{"formula": "O2 Ru1", "sg": "#62", "case": "treated as non-magnetic", "xc": "r2SCAN", "density ρ [g cm⁻³]": 6.39, "cohesive energy E_c [eV per atom]": 5.06, "total DOS at the Fermi energy [per eV per atom]": 0.399, "experimental value": "O2 Ru1 (P42/mnm): density 7 g/cm³, cohesive energy 5.02 eV per atom (heats of formation)"}
{"formula": "KAuSe2", "sg": "P4/mbm", "xc": "r2SCAN", "formation energy [eV per atom]": -0.71}